| Formula | Space group | Case | Method | Remark | Result |
|---|---|---|---|---|---|
| bare Ru(0001) surface | - | bis(cyclopentadienyl)cobalt adsorbed, 1.01 nm² cell | rev-vdW-DF2//r2SCAN+rVV10 | this method missed its lab check on desorption | molecular adsorption energy (negative if bound) -1.66 eV |
| Cu | Fm-3m | cleavage through a sheet of Au on Cu sites in the (111) plane, 4.52 Au per nm² or 1 per 4 primitive cells of the plane, neutral cell, cut between atomic planes 2.06 Å apart, with Au in the crystal before cleaving | r²SCAN | - | Bader charge of Au -0.58 e; shortest Au-Cu distance 2.527 Å; expansion normal to the sheet 0.19 Å |
| Si(110) with H termination away from the reaction site | - | reaction Ga(C2H5)3(g) → Ga(C2H5)2* + C2H5* (dissociative adsorption) at two bonded surface atoms (bare Si and bare Si), 1.25 nm² cell | r2SCAN+rVV10 | - | length of the new Ga-Si bond in the product 2.43 Å; length of the new C-Si bond in the product 1.91 Å |
| MoP | P6̄m2 | freestanding 1.11-nm-thick (0001)-oriented thin film, 7 atomic layers, both faces Mo-terminated | PBEsol on rescaled r2SCAN geometries | not checked against measurements | excess energy over the bulk crystal (0 K, surplus atoms referred to Mo metal) 0.562 eV/atom; excess energy per nominal surface area (0 K, surplus atoms referred to Mo metal) 3.53 J/m² |
| aqueous-phase [Au(HSO₄)(OH)(H₂O)₂]+ | - | square planar, singlet, ligand bound by 1 sulfuryl O, protonated at sulfuryl O; ligand, in any protonation state: sulfate | B3LYP-D4/C-PCM with no outer waters | - | O-H bond length of the most positive H 0.980 Å; zero-point energy 248.7 kJ/mol; coordination number of Au 4 |
| gas-phase reaction Ba(iPr-amd)2 → Ba(iPr-amd) + iPr-amd | - | iPr-amd: N,N'-diisopropylacetamidinato | a collision-limit estimate on ωB97M-V//PBE0-D3(BJ) | not checked against measurements | log10 of an upper bound on the high-pressure rate constant in s⁻¹ (200 °C) -22.3; log10 of an upper bound on the high-pressure rate constant in s⁻¹ (300 °C) -14.5; log10 of an upper bound on the high-pressure rate constant in s⁻¹ (400 °C) -9.1 |
| a-Ta₂O₅ (4.7 OH/nm²) | - | reaction [C4H9O3P]H* + Hf(NMe2)4 → [C4H9O3P]Hf(NMe2)3* + HNMe2 (Hf(NMe2)4 = tetrakis(dimethylamido)hafnium) at a full inhibitor layer of butylphosphonic acid (bound by BuPO3H2 + OH* → PC4H10O3* + H2O; 4.7 per nm²), 1.27 nm² cell | optB88-vdW//r2SCAN+rVV10 | not checked against measurements; one patch of a glass that a learned potential made; the separated products may be too high; the slab has a lower form | reaction energy (from the separated reactants to the separated products) -0.11 eV |
| zincblende CdS | - | Asᵢ, with the pure elements as reservoirs | rev-vdW-DF2 with HSE06 band edges | a lower state may be missing; not checked against measurements | formation energy with Fermi level in mid gap 2.34 eV; most stable charge with Fermi level in mid gap 1 e |
| ZnSrSb₂ | Pnma | r2SCAN structure, axes b < c < a | HSE06 + Boltzmann transport with a constant mean free path | not checked against measurements; without dispersion, so weakly bound layers or chains may lie too far apart; its Fermi surface is small, so slight doping could change this greatly | transverse orbital magnetoresistance Δρ/ρ (averaged over three axes, with field times mean free path at 100 T nm) 6.9 %; transverse orbital magnetoresistance Δρ/ρ (averaged over three axes, with field times mean free path at 1000 T nm) 200 %; longitudinal orbital magnetoresistance Δρ/ρ (averaged over three axes, with field times mean free path at 100 T nm) 0.57 %; longitudinal orbital magnetoresistance Δρ/ρ (averaged over three axes, with field times mean free path at 1000 T nm) 6.0 % |
| gas-phase dissociative electron attachment e⁻ + HfCl3(Me-amd) → HfCl3 + Me-amd⁻ | - | Me-amd: N,N'-dimethylacetamidinato | r2SCAN-D4//ωB97X-D3(BJ) | not checked against measurements | thermochemical threshold energy at 0 K 3.37 eV |
| surface dissociation step CHNH₂* + * → CNH₂* + H* on Si/Ti-terminated Ti₅Si₃(0001) | - | - | harmonic transition-state theory on optB88-vdW//rev-vdW-DF2 | the same calculation in rev-vdW-DF2 missed its lab check on barriers; the program warned about an electronic state | log10 of the forward rate constant in s⁻¹ (200 °C) 6.0; log10 of the forward rate constant in s⁻¹ (300 °C) 7.2; log10 of the forward rate constant in s⁻¹ (400 °C) 8.2; log10 of the backward rate constant in s⁻¹ (300 °C, per site at unit coverages) -1.6 |
| gas-phase dissociation TiMe4⁺ (rearranged) → TiMe3⁺ + CH3 | - | - | ωB97M-V//ωB97X-D3(BJ) | not checked against measurements | dissociation energy at 0 K 2.55 eV |
| CO adsorbed on dried amorphous SiO2, with strained, exposed Si and 1.4 free OH per nm² | - | coverage 0.69 per nm², reacted: its C on 1 O and 1 Si, inserted into a surface bond, and in the surface 1 Si-O bond opened | r2SCAN+rVV10 | this method missed its lab check; one small patch, and a learned potential made the glass; the surface is metastable, as it has a lower form; other products may be lower | reactive adsorption energy from the gas (negative if exothermic) -0.68 eV |
| reaction Ta(N(CH3)2)3(NH)* + H* → Ta(N(CH3)2)2(NH)* + HN(CH3)2* on N-terminated ε-TaN(10-11) | - | - | harmonic transition-state theory on optB88-vdW//rev-vdW-DF2 | the same calculation in rev-vdW-DF2 missed its lab check on barriers; the saddle is only one stage's, and another may be higher; a much lower path may exist; DFT didn't follow the whole path | log10 of the forward rate constant in s⁻¹ (200 °C, per site at unit coverages) -8.7; log10 of the forward rate constant in s⁻¹ (300 °C, per site at unit coverages) -4.9; log10 of the forward rate constant in s⁻¹ (400 °C, per site at unit coverages) -2.3; log10 of the backward rate constant in s⁻¹ (300 °C, per site at unit coverages) -5.6 |
| NH₃* → NH₂* + H* on Mo(110) precovered with 7.1 CO/nm² | - | 1.12 nm² cell | optB88-vdW//rev-vdW-DF2 | the same calculation in rev-vdW-DF2 missed its lab check on clean surfaces' barriers; the layer rearranges into a higher form than its reference, and a lower one may exist | activation barrier from the adsorbed reactant 1.16 eV; reverse activation barrier from the separately adsorbed products 1.54 eV; energy of the transition state less that on the clean surface, both relative to the gas -0.08 eV |
| amorphous Si₃N₄ surface with 4.3 NH₂ nm⁻² and 4.3 NH nm⁻² | - | reaction Mo(CO)6 → Mo(CO)5* + CO at a full inhibitor layer of butylamine (bound by BuNH2 → C4H11N*; 1.7 per nm²), less one molecule per cell,, 1.16 nm² cell | HSE06-D3(BJ)//r2SCAN+rVV10 | not checked against measurements; its edge-sharing tetrahedra may be unusually reactive; one patch of a glass that a learned potential made; the slab has a lower form | transition-state energy (relative to the separated reactants) 0.51 eV; activation barrier (from the adsorbed state) 1.22 eV; shift of the transition-state energy by the inhibitor (inhibited less uninhibited surface, each at its best site) 0.03 eV; reaction energy (from the separated reactants to the adsorbed products) -0.07 eV; reaction energy (from the separated reactants to the separated products) -0.06 eV |